Compound	Space group	Case	Theory	Remark	Result
nickel(III) oxide	C2/m	temperature: 300	Boltzmann equation in the hybrid HSE06	-	mean width of the phonons, as a share of their frequency, at 300 K by the Boltzmann equation in HSE06 0.92 %; share of the lattice thermal conductivity that is tunnelling between modes at 300 K by the Boltzmann equation in HSE06 0.91 %
SnAg$_2$Mg(110)	Fm$\bar{3}$m	-	r²SCAN	-	surface energy 0.5 J/m2
Bi$_{13}$As$_2$	C2/m	-	r²SCAN+rVV10	-	formation energy 0.1 eV/atom
Rb$_2$Cs$_2$Se	R$\bar{3}$m	-	r²SCAN	-	formation energy -0.7 eV/atom
TiPt$_2$O$_6$	Pbcn	-	r²SCAN+U, at 300 K with vibrations	-	volume at 300 K with vibrations by r2SCAN+U 10.70 Å³ per atom
Sc2GeS5	Imm2	(001) surface	r²SCAN	-	surface energy 0.3 J/m2
AlTi$_2$O	P6$_3$/mmc	-	r²SCAN	-	volume 13 Å³/atom
Ga$_2$Zn$_4$NbTa(111)	P4/mmm	-	r²SCAN	-	work function 4.3 eV
SnScBa$_4$Sb$_2$O$_{12}$	R$\bar{3}$m	-	PBEsol	-	formation energy -2.5 eV/atom
MoHf$_2$C$_3$	P6$_3$/mmc	-	r²SCAN	-	density 11.67 g/cm³; energy above competing phases -12 meV/atom; cohesive energy 7.65 eV/atom; states at Fermi level 0.02 per eV per atom
ordered In$_{0.5}$Al$_{0.5}$F$_2$	Pmc2$_1$	-	r²SCAN	-	theoretical band gap 2.9 eV
GaSrAsTe	Cmc2$_1$	-	r²SCAN	without LO-TO splitting	highest zone-center phonon 229 cm-1
TaFe$_3$Sb$_2$O$_{12}$	Cmmm	-	r²SCAN+U	-	magnetic moment 0.0 μB/atom
BPH$_6$	Pmn2$_1$	-	r²SCAN+rVV10	-	volume 10 Å³/atom
CsAuBr3	Pm-3m	-	r²SCAN	-	contrast of the reflectance between polarisations at 633 nm 0 points
Al$_4$ZnMgS$_8$	F$\bar{4}$3m	-	r²SCAN	-	volume 18 Å³/atom